Computed values

We ran r²SCAN on Na₃BO₃ in Pnnm, No. 58 and found that its high-frequency relative permittivity is 2.36, its lowest optical phonon frequency is -37 cm⁻¹ and its highest Γ-point phonon frequency including LO–TO splitting is 1339 cm⁻¹.
When Na(NH3)I in P21/m is calculated with r2SCAN, of the electrons alone, at long wavelengths, the birefringence Δn is 0.034 and the refractive index is 1.660.
When AcLuS₃ in Pnma, No. 62 (gap: HSE06, wavelength: 589, thickness: 500) is calculated with PBEsol with independent particles and HSE06's gap, the polarization anisotropy of the absorption onset is 0.21 eV, the α at λ = 589 nm is 0.11 per μm, the theoretical maximum solar cell efficiency for a film 500 nm thick is 5.4 % and the electronic contribution to the relative permittivity at the independent-particle level is 7.26.
We ran r2SCAN with the coupling to phonons on δ′-LiAl3 in Pm-3m and found that its r2SCAN Sommerfeld coefficient is 3.87 mJ/(mol K²).